Simulation summary

Task: estimate the TASK result for BeCdGe2As4 in I-4.
Answer: hole mass (harmonic mean over directions) 0.164 m_e